Computed values

transition-state theory on rev-vdW-DF2//r²SCAN+rVV10 (no better than guessing on published processes) predicts that the initial uptake of dicarbonyl(methylcyclopentadienyl)(nitrosyl)molybdenum after the inhibitor bis(dimethylamino)dimethylsilane (100 Pa; a full layer wherever it stays) on bare Mo(110) versus amorphous Si3N4 with 4.3 NH2 and 4.3 NH per nm² (precursor at 10 Pa) (remark: this method missed its lab check on sticking probabilities; first steps on ideal surfaces, not a film's selectivity; one patch of a glass that a learned potential made; the slab has a lower form; this approach missed its lab check on selectivity; uptake on Mo(110) is rough) has a log10 uptake rate on Mo(110) minus log10 uptake rate on Si3N4 at 150 °C of 8.1, a log10 uptake rate on Mo(110) minus log10 uptake rate on Si3N4 at 250 °C of 6.5 and a log10 uptake rate on Mo(110) minus log10 uptake rate on Si3N4 at 350 °C of 5.4.